First-principles data

Tc$_{2}$SrK$_{2}$O$_{5}$F$_{2}$ [I4/mmm] was studied in hybrid DFT (HSE06), where its E$_{form}$ equals -2.24 eV atom⁻¹.